Calculated properties

RbKBrI (P4/mmm), +2.4% biaxial strain parallel to (001) by PET-OMAD-S (machine-learned potential) → volume 44 Å³ per atom
Co4HfZrSi4 (C2/m), -1.6% biaxial strain in the (001) plane by PET-OMat-S (machine-learned potential) → volume 13 Å³ per atom
magnesium indium antimonide (Mg4InSb) (R-3m) by GGA-PBEsol → volume 26 Å³ per atom
Ni4GeSi3 (P21), at 8 GPa by GGA-PBE → volume 12 Å³ per atom